rSCAN predicts that a two-dimensional crystal of Bi₂Se₂Te has an electron affinity of 4.89 eV.
r2SCAN+D3(BJ) predicts that a two-dimensional crystal of AlB₃N₂P₂ (Cm, #8) (1 layer) has an electron affinity of 3.52 eV.
r²SCAN predicts that a two-dimensional crystal of Hf₂SSe₂Te has an electron affinity of 4.81 eV.
PBE+D3 predicts that an orthorhombic CsPbBr₃(010) slab (4.5 Å film) has an electron affinity of 2.43 eV.
r²SCAN predicts that a neutral vacant Te site in a sheet of WSeTe (36-atom cell) (remark: doubtful) has an electron affinity of 4.33 eV.
GGA-PBEsol gives a Ga₂AlAs₃(11-20) slab (P3m1, #156) (4.0 Å film) an electron affinity of 3.75 eV.
LAK gives a two-dimensional crystal of W₂Se₃Te (C2/m, #12) (1 layer) (remark: doubtful) an electron affinity of 3.18 eV.
HSE predicts that the (11-20) surface of KLuF4 (R-3m) (5.9 Å film) has an electron affinity of 1.65 eV.